Computed values

We ran DFT (r2SCAN) on monoclinic AlLu3O9SiYb in P2_1/c, No. 14 (remark: with spin-orbit coupling) and found that its energy above the lowest-energy combination of other phases is 42 meV/atom.